Computed values

| crystal | space group | system | functional | remark | result |
|---|---|---|---|---|---|
| InAlSbAs | P3m1 | (11-20) surface, 13.0 Å film | HISS | - | ionization potential 5.52 eV |
| V2ZnN(11-20) surface | R-3m | film 5.7 angstroms in thickness | r²SCAN | - | γ_surf 2.40 J/m² |
| Y2TeS(11-20) surface | P63/mmc | film 10.0 angstroms in thickness | vdW-DF2 | doubtful: it includes the strain energy of another functional's geometry | γ_surf 0.87 J/m² |
| Mg5Zn3 | C2/m | Ga substitutional on Zn (Ga(Zn)) (next to 8 Mg and 4 Zn), site fraction 1/12 | GGA-PBEsol | - | a-axis length 6.203 angstrom; unit cell dimension b 6.176 angstrom; c-axis lattice parameter 8.387 angstrom; doped-site bond distance d_avg, averaged over the 12 nearest neighbours 2.934 angstrom; relative change in volume per atom 0.543 % |
| La3Se4 | I-43d | P substitutional on Se (P(Se)), 6.25% P doping | r²SCAN+D4 | - | D(E) averaged from about 0.4 eV below to about 0.4 eV above EF 0.638 states/eV per atom |
| ZnHg3Ge2Te8 | C2 | - | BLYP+D3 | doubtful: it includes the strain energy of another functional's geometry | formation energy from the elements -0.12 eV/atom |
| TiRu2NiAl2 | P4mm | Hf substitutional on Ti (Hf(Ti)), site fraction 1/4 | HSE | - | D(E) averaged from about 0.4 eV below to about 0.4 eV above EF 0.261 states/eV per atom |
| PdTe2O5 | C2/c | Se substituting for Te, 1 in 8 | r²SCAN | - | a-axis length 12.49 angstrom; unit cell dimension b 5.493 angstrom; c-axis lattice parameter 7.542 angstrom; doped-site bond distance d_avg, averaged over the 3 nearest neighbours 1.717 angstrom; relative change in volume per atom -0.199 % |
| Ba3Ag2Sn2 | C2/m | - | LDA | - | volume 32.7 Å³/atom |
| CoAsO4 | C2/m | - | r²SCAN+D3(BJ) | - | computed bandgap 1.93 eV |
| ZrFeP | Pnma | - | GGA-PBEsol | - | D(E) averaged from about 0.4 eV below to about 0.4 eV above EF 0.719 states/eV per atom; Voigt–Reuss–Hill shear modulus 131.3 GPa; Young's modulus (Voigt–Reuss–Hill average) 328.2 GPa; Poisson's ratio from the Hill-averaged bulk and shear moduli 0.250; speed of sound (longitudinal, polycrystalline) 7.356 km s⁻¹; polycrystalline shear wave velocity 4.249 km s⁻¹ |
| Rb2CaBr4 | C2/m | S substitutional on Br (S(Br)) (next to 2 Ca), site fraction 1/20 | GGA-PBEsol | - | computed widest DOS gap near the Fermi level EF 3.128 eV; computed occupied-unoccupied gap 0.728 eV |
| Hf6AuAs2(10-10) surface | P-62m | film 12.8 angstroms in thickness | SOGGA | - | D(E) averaged from about 0.2 eV below to about 0.2 eV above EF 0.935 states/eV per atom |
| gamma-YDS | - | Sb substitutional on Si (Sb(Si)), site fraction 1/8 | TM | - | total magnetic moment per cell 1 μB; maximum local spin moment 0.211 μB |
| YPdAs | P31m | Mg substitutional on As (Mg(As)) (next to 3 Pd and 6 Y), site fraction 1/9 | HSE | - | computed occupied-unoccupied gap 0.000 eV |
| Cd3Zn2SSe4 | Cm | neutral Zn-site vacancy (V(Zn)) (site 1 of 2), 30-atom host supercell | DD-PBE0 | doubtful: the moment doesn't fit the electron count, so bands are partly filled on this k-mesh | computed widest DOS gap near the Fermi level EF 1.024 eV; computed occupied-unoccupied gap 0.000 eV; total magnetic moment per cell 1 μB; maximum local spin moment 0.125 μB |